Pb4AsSbBr2 in No. 10, sulfur-on-bromine substitution (S_Br) (site 2 of 2), 1 out of 8 | rSCAN | computed gap between filled and empty levels 0.000 eV
MgTl2SiTe3Se in No. 8 | AM05 | mean electron effective mass 0.33 m_e
Zn8SSe7 in No. 156, neutral zinc vacancy (V_Zn) (site 3 of 8), 48-atom host supercell | DFT-r2SCAN (remark: doubtful: the moment doesn't fit the electron count, so bands are partly filled on this k-mesh) | net spin moment of the cell 0.804 μB | largest spin moment on one atom 0.099 μB
TiCu5Ag3 in Imm2 | DFT-r2SCAN | volume 14.1 Å³/atom
Ru3NiAl6 in Amm2, neutral Al vacancy (site 2 of 6), 30-atom cell | DFT-PBEsol (remark: doubtful: the average over energy may be far from the value at the Fermi level itself, and can even change the other way) | density of states within about 0.4 eV of the Fermi level 0.388 states/eV per atom
Pb2SnS2Te in No. 164 | LAK | computed band gap 0.72 eV
Mg3Y3Zn2Al in No. 189, (10-10) slab, t_film = 13.1 Å | DFT-r2SCAN | surface energy 1.32 J/m2
Ti5Pd3 in P4/mmm, neutral Pd-on-Ti antisite (site 2 of 3), 32-atom cell | DFT-r2SCAN | mean outward shift of the defect site's first shell of neighbours 0.016 Å | largest shift of a host atom 0.137 Å
WMoC in No. 29, (100) slab, t_film = 6.0 Å | DFT-r2SCAN | work function 4.24 eV
FeCo3Ni12 in No. 123, manganese-on-cobalt substitution (Mn_Co) (site 1 of 2), 8.33% Mn doping | DFT-r2SCAN | lattice constant a 3.498 Å | lattice constant c 14.02 Å | mean distance from the doped site to its 12 nearest neighbours 2.492 Å | change in volume per atom 0.295 %
In2Ga2P3As, (11-20) film, about 10 Å thick (on the ordered crystal's own axes) | DFT-HSE06 | ionization energy 5.52 eV
epsilon-Ni3N, (11-20) slab, t_film = 11.4 Å | GAM | work function 4.40 eV
Rh2O3(II) | DFT-HSE06 | computed smallest direct gap 2.618 eV; vs observed: Rh2O3 (III, Pbca): band gap 1.2 eV
CrN2 in P-6m2, (11-20) surface, 6.7 Å film | DFT-PBEsol | surface energy 3.14 J/m2
GeBiSbTe4 in No. 12 | rev-vdW-DF2 | hole mass (harmonic mean over directions) 0.062 m_e
Ba4Hg2As3P in No. 8 | M06-SX | computed band gap 0.71 eV